Crystal & Symmetry & System & Theory & Remark & Isotropic HFCC of ²⁹Si [MHz] & Silicon-29 dipolar hyperfine coupling constant (A∥ − A_iso)/2 [MHz] \\
\hline
diamond cubic silicon & - & Au_Si-Al_Si associate, charge 0, spin 1, about C3v symmetry, nucleus: Si with 3 Si at 2.34 to 2.36 Å and 1 Au at 2.42 Å, 2.42 Å from the atom with the most spin, mean of 3 alike & PBEsol on HSE06 geometries & the ground state is unsure; the isotropic part lacks core polarization & -26.3 & -10.9 \\
4H-SiC & P63mc & Ga on Si's site next to O on C's site, 4H polytype, charge 0, spin 1/2, on the hexagonal site of Si and the quasi-cubic site of C, about C1 symmetry, nucleus: Si with 4 C at 1.84 to 1.89 Å, 3.15 Å from the atom with the most spin & DD-PBE0 on HSE06 geometries & the isotropic part lacks core polarization & -78.6 & -1.53 \\